DFT results

According to r2SCAN, Cu₃AuIn in #74 has a DOS at the Fermi level (SOC included) of 0.26 per eV per atom.
At the r2SCAN level, TiW₃B₄ in #25 shows a DOS at the Fermi level (SOC included) of 0.34 per eV per atom and an E_coh (SOC) of 7.11 eV/atom.
According to r2SCAN, La₈CoRhIr₂ in #10 has a DOS at the Fermi level (SOC included) of 0.71 per eV per atom and an E_coh (SOC) of 4.92 eV/atom.
According to r2SCAN+rVV10, PdSnSe4 in P2/m has a DOS at the Fermi level (SOC included) of 0.11 per eV per atom.
At the r2SCAN+rVV10 level, Rb₄UNp₃S₈ in #166 shows a DOS at the Fermi level (SOC included) of 0.08 per eV per atom.
At the r2SCAN level, Ti4BiSb in Cmmm shows a DOS at the Fermi level (SOC included) of 0.64 per eV per atom.
According to r2SCAN, La2AgAu3 in Imm2 has a DOS at the Fermi level (SOC included) of 0.49 per eV per atom.
According to r2SCAN+U+rVV10, RbMnSn₂Br₈ in #2 has a DOS at the Fermi level (SOC included) of 0.16 per eV per atom.